First-principles data

Task: estimate the DFT-r2SCAN result for In2Se5Ti in C2/m.
Answer: V/N 26 Å^3/atom

Q: What does r2SCAN+U+rVV10 give for MnV3Cl8 in P-3m1?
A: The V/N is 22 Å^3/atom.